Within DFT-LDA, TiV2C2 (R-3m) is found to have a rigidity modulus of 105 GPa and an E of 275 GPa. Within r2SCAN meta-GGA, Nb3Ir5 (Amm2) is found to have a rigidity modulus of 142 GPa and an E of 366 GPa.